Simulation summary

Calculations on Ge$_{3}$SSe$_{3}$Te$_{2}$ (space group Cm, #8) with r²SCAN+rVV10 yield a density of electronic states g(E) within roughly 0.2 eV on either side of the Fermi level of 0.329 states/eV per atom.

With GLLB-SC, we obtain for In$_{3}$Ga$_{2}$AlP$_{6}$ (space group Pm, #6) (at 6 gigapascals) a m$_{e}$* of 0.38 m_0.

Calculations on Si$_{3}$CS$_{8}$ (space group C2, #5) with GGA-PBEsol yield a shear sound speed (polycrystalline) of 2.346 km s⁻¹ and a Θ$_{D}$ (elastic) of 270.8 K.

With HSE06 hybrid DFT, we obtain for Fe2InSi (space group P4/mmm) (no spin) a density of electronic states g(E) within roughly 0.4 eV on either side of the Fermi level of 0.329 states/eV per atom.

With HSE03+SOC, we obtain for NiO$_{2}$F (space group C222$_{1}$, #20) a V/N of 9.8 Å³/atom.

With PET-OMat-S (machine-learned potential), we obtain for CdMgSSe (space group R3m, #160) a V/N of 26.4 Å³/atom.

With HSE06 hybrid DFT, we obtain for SrTiO$_{3}$ (space group P4mm, #99) a calculated energy gap of 3.22 eV. Experimentally, SrTiO3 (perovskite) has a band gap of 3.2 eV (indirect, approximate).

With GGA-PBEsol, we obtain for Hf$_{4}$NbC$_{4}$ (space group I4/m, #87) (ε$_{biax}$ = -2% in the (001) plane) a V/N of 12.9 Å³/atom.

Calculations on CoPtAl2 (space group P1) with HSE06 hybrid DFT yield a calculated energy gap of 0.00 eV.

With GGA-PBEsol, we obtain for β-Ta$_{2}$N (uniaxially strained by -1.2% along [1$\bar{1}$00]) a density of electronic states g(E) within roughly 0.2 eV on either side of the Fermi level of 0.349 states/eV per atom, a strain energy per atom of 2.086 meV/atom and an applied uniaxial stress (σ > 0 for tension) of -4.154 GPa.

Calculations on a sheet of Sn2SeTe (-2.4% biaxial strain in its plane) with HSE12 yield a conduction band minimum below the vacuum level of 3.40 eV.

Calculations on ScAuPb5 (space group P4/mmm) with GGA-PBEsol yield a V/N of 27.4 Å³/atom.